First-principles data

| compound | symmetry | system | functional | remark | formation energy [eV] |
|---|---|---|---|---|---|
| Ba8Pt3Pd2 | C2/m | neutral Pt-site vacancy (site 1 of 2), 26-atom cell, μi = μi(pure element) | HSE | doubtful: it includes the strain energy of another functional's geometry | 1.2 |
| HfZr2Rh2NiAl3 | Cm | neutral Rh-site vacancy, 27-atom cell, μi = μi(pure element) | MACE-MPA-0 (machine-learned potential) | - | 2.7 |
| In3Al4AsSb6 | R3m | neutral In-site vacancy (next to 1 As and 3 Sb), 42-atom cell, μi = μi(pure element) | GGA-PBEsol | doubtful: it relaxed to a cell whose proportions differ from the given one's by over 8% | 1.8 |
| Mo4S2Se5Te | Pm | neutral antisite Te on the Mo sublattice (next to 1 S, 3 Se and 2 Te), 24-atom cell, μi = μi(pure element) | optB86b-vdW | doubtful: it includes the strain energy of another functional's geometry | 4.9 |
| Ag3Al5 | P2/m | neutral Al-site vacancy (next to 5 Ag and 7 Al), 32-atom simulation cell, Ag-rich chemical potentials | r²SCAN | - | 0.8 |
| Cd3ZnSe3Te | Pm | neutral Zn-on-Cd antisite (site 1 of 3), 32-atom cell, from the pure elements | r²SCAN | - | 0.0 |
| ScInAl2N4 | P3m1 | neutral Al vacancy (site 1 of 4), 48-atom cell, from the pure elements | GGA-PBEsol | doubtful: the cell, or its vacuum, may be too small for this result | 8.2 |
| CsAgCl3 | I4/mmm | neutral Cl-site vacancy (5-fold site), 40-atom cell, μi = μi(pure element) | GGA-PBEsol | doubtful | 0.7 |
| Mg2STe | R3m | neutral Mg-site vacancy (next to 1 S and 3 Te), 64-atom cell, μi = μi(pure element) | PBEsol+D3(BJ) | doubtful: it includes the strain energy of another functional's geometry | 3.6 |
| Tl2ZnSiTe4 | I-42m | neutral Tl-site vacancy, 32-atom cell, μi = μi(pure element) | HSE | doubtful: it includes the strain energy of another functional's geometry | 1.4 |
| GaAlNAs | Cm | neutral antisite Al on the As sublattice (next to 1 Al and 3 Ga), 36-atom cell, μi = μi(pure element) | vdW-DF2 | doubtful: it includes the strain energy of another functional's geometry | 1.0 |
| TiVMoCo | F-43m | neutral antisite Co on the Mo sublattice, 32-atom cell, μi = μi(pure element) | GGA-PBEsol | - | 0.1 |